| Crystal | Case | Theory | Remark | Energy of O in the substitutional position above its ground-state configuration there [eV] | Interstitial O energy relative to the most stable O site there [eV] |
|---|---|---|---|---|---|
| O hopping along the coincidence-site interface of Rh(111) with Si-terminated cubic 3C-SiC(111) | coincidence-site match of 4:3 surface cells, θ = 30°, SiC strain 0.7%, 0.7% | PBEsol | the same calculation in r2SCAN missed its lab check; an idealized interface | 0.00 | 0.01 |
| O diffusion along the Σ3(111)[1-10] symmetric tilt GB in bcc Mo | - | r2SCAN | this method missed its lab check | 0.87 | 0.00 |
| O diffusion along the Σ19 (331)[1-10] symmetric tilt grain boundary in fcc Cu | - | RPBE | the same calculation in r2SCAN missed its lab check | 0.39 | 0.00 |
| lattice diffusion of O in fcc Ag | - | RPBE | the same calculation in r2SCAN missed its lab check | 0.27 | 0.00 |